First-principles data

Calculations on a neutral F vacancy (site 3 of 3) in a sheet of Sn2HfF8 (33-atom cell) with HSE yield a height between the outermost atoms of 3.062 Å, a mean outward shift of the defect site's first shell of neighbours of -0.177 Å and a largest shift of a host atom of 0.262 Å.
Calculations on a 2D form of Cu1 Se1 Tl1 in P4/nmm (layer count 2) with r²SCAN+rVV10 (remark: doubtful: two programs disagree under rev-vdW-DF2) yield a height between the outermost atoms of 14.36 Å and a mean spacing of the layers of 8.479 Å.
Calculations on a neutral F vacancy in a sheet of Ti2CF2 (45-atom cell) with r²SCAN yield a height between the outermost atoms of 4.758 Å, a mean outward shift of the defect site's first shell of neighbours of 0.018 Å and a largest shift of a host atom of 0.024 Å.
Calculations on a thin (11-20)-oriented layer of Al2 H2 Sr1 (t ≈ 14 Å, outermost H atoms replaced with O) with GGA-PBEsol yield a height between the outermost atoms of 11.96 Å and a distance from a replaced site to the nearest atom of the rest of the film of 1.713 Å.